DFT results

Q: What does HSEsol give for the Sr₅Se₄Te(001) surface [I4/m, tetragonal] (6.3-Å-thick slab)?
A: The theoretical Eg^dir is 3.182 eV.

Task: estimate the N12-SX result for the HfSr₂Te₄(010) surface [Pbam, orthorhombic] (6.6-Å-thick slab).
Answer: theoretical Eg^dir 1.391 eV

Task: estimate the LDA result for a two-dimensional crystal of N₂S₃Cl₂ [P2₁, monoclinic] (N = 2 layers).
Answer: theoretical Eg^dir 1.743 eV

Q: What does PBEsol give for AlGaBAs₃ [Imm2, orthorhombic]?
A: The theoretical Eg^dir is 0.638 eV.

Task: estimate the r2SCAN+D3(BJ) result for the Cu₂GeO₃(010) surface [Cc, monoclinic] (5.3-Å-thick slab).
Answer: theoretical Eg^dir 1.462 eV

Q: What does optB88-vdW give for the NaBC(112̄0) surface [P6₃/mmc, hexagonal] (7.0-Å-thick slab)?
A: The theoretical Eg^dir is 1.220 eV.

Task: estimate the HSE06 result for the AlZnAsS(112̄0) surface [R3m, rhombohedral] (5.9-Å-thick slab).
Answer: theoretical Eg^dir 1.892 eV

Q: What does PBEsol give for Zr3TiO8 [Cmmm]?
A: The theoretical Eg^dir is 2.681 eV.

Task: estimate the HSE03 result for the BiGaPd₂Ti₂(110) surface [I4̄2d, tetragonal] (4.3-Å-thick slab) (remark: doubtful: the gap is so narrow that the bands may be crossed or inverted).
Answer: theoretical Eg^dir 0.254 eV

Task: estimate the HISS result for the RbFr₄Br₅(100) surface [Immm, orthorhombic] (10.2-Å-thick slab).
Answer: theoretical Eg^dir 5.040 eV

Q: What does HISS+SOC give for the Al₂Ga₃PAs₄(010) surface [Cm, monoclinic] (4.0-Å-thick slab)?
A: The theoretical Eg^dir is 2.745 eV.

Task: estimate the rev-vdW-DF2 result for a sheet of BiSbSeTe2 [R-3m] (3 layers).
Answer: theoretical Eg^dir 0.337 eV